First-principles data

Mo3Si5C8 (R3m), phosphorus replacing silicon (site 4 of 5), 20% P / hybrid DFT (HSE06) / DOS near E_F (about ±0.4 eV) 0.326 states/eV per atom
Cu3AsS4 (P-43m) / HSEsol (remark: doubtful: the average over energy may be far from the value at the Fermi level itself, and can even change the other way) / DOS near E_F (about ±0.4 eV) 0.125 states/eV per atom
ordered Nb2In0.5Ga0.5C (P-6m2), neutral interstitial niobium, 32-atom cell / HISS / DOS near E_F (about ±0.4 eV) 0.301 states/eV per atom
CdWSe4 (Pnc2) / hybrid DFT (HSE06) / DOS near E_F (about ±0.4 eV) 0.204 states/eV per atom
Hf2Ni4ZnAl (P-3m1), lead replacing aluminum, 1 in 4 / DFT (r2SCAN) / DOS near E_F (about ±0.4 eV) 0.565 states/eV per atom
ScTe (scandium monotelluride) (P6_3/mmc), bromine replacing tellurium (site 2 of 2), 1 in 16 / hybrid DFT (HSE06) / DOS near E_F (about ±0.4 eV) 0.514 states/eV per atom
InAl5P3As3 (P3m1), neutral P-on-As antisite (site 1 of 3), 36-atom cell / BEEF-vdW / DOS near E_F (about ±0.4 eV) 0.244 states/eV per atom
Ti3Ta4NbC4 (P3m1), scandium replacing titanium (site 1 of 3), 8.33% Sc / DFT-PBEsol / DOS near E_F (about ±0.4 eV) 0.683 states/eV per atom
Ta2Si (ditantalum silicide) (I4/mcm), chromium replacing silicon, 1 in 8 / hybrid DFT (HSE06) / DOS near E_F (about ±0.4 eV) 0.444 states/eV per atom
HfTaV2Ge2 (Cmcm) / BEEF-vdW / DOS near E_F (about ±0.4 eV) 0.482 states/eV per atom
Zr2Cr3Si (P63/mmc), Ti substituting for Cr, 1 in 18 / HSE12s (remark: doubtful: the cells may differ in a second way, such as a distortion that only some of them made, so their differences needn't come from the stated change) / DOS near E_F (about ±0.4 eV) 0.693 states/eV per atom
VIrCoGa (F-43m), platinum replacing cobalt, 1 in 8 / DFT-PBEsol / DOS near E_F (about ±0.4 eV) 0.725 states/eV per atom / spin polarisation of the electronic states near the Fermi level 46.54 % / net spin magnetic moment per cell 16.95 μB / maximum local spin moment 1.432 μB
ordered Zr1.5Ti1.5TaSi4 (Pm), neutral zirconium vacancy (site 2 of 3), 32-atom cell / DFT (r2SCAN) / DOS near E_F (about ±0.4 eV) 0.415 states/eV per atom
D019 Fe3Ge, nickel replacing iron, 8.33% Ni / hybrid DFT (HSE06) / DOS near E_F (about ±0.4 eV) 0.334 states/eV per atom / spin polarisation of the electronic states near the Fermi level -24.97 % / net spin magnetic moment per cell 32.27 μB / maximum local spin moment 3.104 μB
CoAl6Si2 (P31m), neutral silicon vacancy, 27-atom cell / optB86b-vdW / DOS near E_F (about ±0.4 eV) 0.327 states/eV per atom
V7Cr (I4/mmm), nickel replacing chromium, 1 in 4 / LDA (VWN) / DOS near E_F (about ±0.4 eV) 1.405 states/eV per atom
ZnWN2 (P6_3mc), tantalum replacing tungsten, 1 in 8 / DFT (r2SCAN) / DOS near E_F (about ±0.4 eV) 0.081 states/eV per atom
Ta2W2SSe7 (P3m1) / r2SCAN+SOC / DOS near E_F (about ±0.4 eV) 0.330 states/eV per atom
Ag2Cu5Al5 (P3m1) / r2SCAN+rVV10+SOC / DOS near E_F (about ±0.4 eV) 0.309 states/eV per atom
Zr2Cu2Zn (P4/mbm), mercury replacing zinc, 1 in 6 / vdW-DF3-opt2 / DOS near E_F (about ±0.4 eV) 0.922 states/eV per atom
Ta3Mo2 (I4/mmm), neutral H interstitial, 25-atom cell / BLYP / DOS near E_F (about ±0.4 eV) 0.778 states/eV per atom
Y4BiTe3 (I4/mmm), neutral Bi-on-Te antisite (site 1 of 2), 40-atom cell / DFT (LDA) (remark: doubtful: the average over energy may be far from the value at the Fermi level itself, and can even change the other way) / DOS near E_F (about ±0.4 eV) 0.527 states/eV per atom
Sc2CrC2 (C2/m) / OFR2 / DOS near E_F (about ±0.4 eV) 0.595 states/eV per atom
Ti6PtTe2 (P-62m), neutral Ti vacancy (11-fold site), 27-atom cell / hybrid DFT (HSE06) / DOS near E_F (about ±0.4 eV) 0.546 states/eV per atom
Pd7Au (Fm-3m) / rev-vdW-DF2+SOC / DOS near E_F (about ±0.4 eV) 1.582 states/eV per atom
Sr2Au3Zn4Sn (P-4m2) / optPBE-vdW / DOS near E_F (about ±0.4 eV) 0.435 states/eV per atom
In3Al5N6P2 (P3m1) / DFT (r2SCAN) / DOS near E_F (about ±0.4 eV) 0.052 states/eV per atom
Mg3Pd4In2 (P-3m1), neutral palladium on the indium site, 36-atom cell / OFR2 / DOS near E_F (about ±0.4 eV) 0.370 states/eV per atom
MgHfNiZn (F-43m), indium replacing magnesium, 1 in 8 / BEEF-vdW / DOS near E_F (about ±0.4 eV) 0.510 states/eV per atom
Zr8In2C3N3 (P-3m1) / r2SCAN+D3(BJ) / DOS near E_F (about ±0.4 eV) 0.251 states/eV per atom
Cr2Ga (I4/mmm) / vdW-DF-cx / DOS near E_F (about ±0.4 eV) 0.773 states/eV per atom
Y6Au5Sn (Cmmm), neutral interstitial yttrium, 36-atom cell / DFT (r2SCAN) / DOS near E_F (about ±0.4 eV) 0.624 states/eV per atom